NaLiV2O6 (C2/c) / PBE+U / maximum local spin moment: 0.000 μB
Ag5Cl3I2 (Immm), +1% biaxial strain in the (001) plane / PBEsol / unit-cell parameter a: 4.086 Å / lattice parameter b: 5.775 Å / c-axis lattice parameter: 19.50 Å / mass density: 6.491 g/cm^3 / mean nearest-neighbour distance: 2.760 Å / shortest Cl–X distance (X in the first shell): 2.703 Å
Li2BiNbO6 (R3), +2% (10-10) biaxial strain / WC / computed lowest direct band-gap energy E_dir: 1.378 eV
ordered WS0.5Se1.5 (P3m1), -1% axial strain in the [1-100] direction / PET-OMat-S+D3(BJ) (machine-learned potential) / V/N: 19 Å3/atom
Cd4Zn2SSe5 (P3m1), -1% (0001) biaxial strain / MACE-MPA-0 (machine-learned potential) / E_strain: 1.452 meV/atom / avg. in-plane stress (+ = tension): -0.864 GPa
Al3B3N5P (Cm) / PBEsol / V/N: 10 Å3/atom
CoNi2Si6 (Immm), at 2.5 GPa / LDA / density of states within about 0.2 eV of the Fermi energy: 0.145 states/eV per atom
Sr2ZrRuO6 (Amm2), at a pressure of 2 GPa / PBE / net magnetic moment μ: 0.2 μB per atom
Au4HfS4 (I-42m) / PW91 (remark: doubtful: it includes the strain energy of another functional's geometry) / formation energy: -0.3 eV/atom
Sn2CGe (R3m) / r2SCAN / density of states within about 0.2 eV of the Fermi energy: 0.161 states/eV per atom
LiBiO2 (P63/mmc) / r2SCAN / directional harmonic mean hole mass ⟨1/mh*⟩⁻¹: 1.610 m_0
MgLa2O4 (I4/mmm), +0.8% axial strain in the [110] direction / LDA / computed lowest direct band-gap energy E_dir: 2.445 eV
trigonal magnesium arsenide / SevenNet-l3i5+D3(BJ) (machine-learned potential) / single-crystal elastic constant C44: 28.61 GPa / Poisson's ratio (Voigt–Reuss–Hill average): 0.325 / longitudinal wave velocity of the polycrystalline aggregate: 5.038 km s⁻¹ / transverse wave speed cT in a polycrystalline solid: 2.566 km s⁻¹ / Debye temperature from elastic wave velocities: 312.5 K
YSc2InN4 (I-4m2) / LDA / computed band-gap energy: 0.7 eV
CoNi4Si10 (R-3m), at a pressure of 9 GPa / LAK / computed band-gap energy: 0.0 eV
InFeO3 (R32), +1.5% axial strain in the [0001] direction / PBE / mean transverse strain ε_trans: -0.390 %